Calculated properties

InGaZnO4 (P2/m), Si on Ga's site next to a vacancy of O, with its cations ordered, on the O site with 1 Ga + 3 In neighbours at a mean 2.15 Å, net spin 0 μB at charge +3 and 1 μB at charge +2
functional: HSE06
remark: one charge is never the lowest (negative U); the pair isn't bound at some charges; from an extrapolated curve; such values missed their lab check
relaxation energy (charge +2, from the geometry of charge +3): 0.64 eV
Huang Rhys factor (charge +2, from the geometry of charge +3): 25

diamond cubic Si (Fd$\bar{3}$m), substitutional sulfur impurity (S$_{\mathrm{Si}}$), N↑ − N↓ equivalent to 0 μB at q = +2 and 1 μB at q = +1
functional: r²SCAN
remark: such values missed their lab check
relaxation energy (charge +2, from the geometry of charge +1): 0.03 eV
Huang Rhys factor (charge +2, from the geometry of charge +1): 0.73
effective phonon energy (charge +2, along the +2/+1 configuration coordinate): 36 meV
relaxation energy (charge +1, from the geometry of charge +2): 0.03 eV
Huang Rhys factor (charge +1, from the geometry of charge +2): 0.73
effective phonon energy (charge +1, along the +2/+1 configuration coordinate): 36 meV

monoclinic HfO2 (P21/c), interstitial H next to interstitial N, net spin 1 μB at charge +1 and 0 μB at charge 0, in a metastable form at charge 0
functional: DD-r2SCAN
remark: one charge is never the lowest (negative U); such values missed their lab check
relaxation energy (charge +1, from the geometry of charge 0): 1.47 eV
Huang Rhys factor (charge +1, from the geometry of charge 0): 38
effective phonon energy (charge +1, along the +1/0 configuration coordinate): 35 meV
relaxation energy (charge 0, from the geometry of charge +1): 1.57 eV
Huang Rhys factor (charge 0, from the geometry of charge +1): 39
effective phonon energy (charge 0, along the +1/0 configuration coordinate): 37 meV

wurtzite gallium nitride (P6$_{3}$mc, #186), Tc replacing Ga, overall spin moment 1 μB when the defect charge is +1, 0 μB when it is 0
functional: HSE06
remark: such values missed their lab check
relaxation energy (charge +1, from the geometry of charge 0): 0.50 eV
Huang Rhys factor (charge +1, from the geometry of charge 0): 8.2
effective phonon energy (charge +1, along the +1/0 configuration coordinate): 54 meV
relaxation energy (charge 0, from the geometry of charge +1): 0.49 eV
Huang Rhys factor (charge 0, from the geometry of charge +1): 8.2
effective phonon energy (charge 0, along the +1/0 configuration coordinate): 52 meV

β-Si$_{3}$N$_{4}$ (P6$_{3}$/m), silver interstitial (Ag$_{\mathrm{i}}$), N↑ − N↓ equivalent to 1 μB at q = 0 and 0 μB at q = -1
functional: HISS
remark: such values missed their lab check
relaxation energy (charge 0, from the geometry of charge -1): 1.17 eV
Huang Rhys factor (charge 0, from the geometry of charge -1): 23
effective phonon energy (charge 0, along the 0/-1 configuration coordinate): 45 meV
relaxation energy (charge -1, from the geometry of charge 0): 0.86 eV
Huang Rhys factor (charge -1, from the geometry of charge 0): 17
effective phonon energy (charge -1, along the 0/-1 configuration coordinate): 42 meV

α-quartz SiO2 (P3221), interstitial Cu, net spin 0 μB at charge +1 and 1 μB at charge 0
functional: DD-r2SCAN
remark: one charge is never the lowest (negative U); from an extrapolated curve; such values missed their lab check
relaxation energy (charge 0, from the geometry of charge +1): 1.76 eV

4H-SiC, silicon-site vacancy (V$_{\mathrm{Si}}$), at a cubic (k) Si lattice site, total spin moment 2 μB in the -2 charge state and 1 μB in the -3 charge state
functional: HSE06
remark: such values missed their lab check
relaxation energy (charge -2, from the geometry of charge -3): 0.33 eV
Huang Rhys factor (charge -2, from the geometry of charge -3): 4.5
effective phonon energy (charge -2, along the -2/-3 configuration coordinate): 65 meV
relaxation energy (charge -3, from the geometry of charge -2): 0.33 eV
Huang Rhys factor (charge -3, from the geometry of charge -2): 4.2
effective phonon energy (charge -3, along the -2/-3 configuration coordinate): 69 meV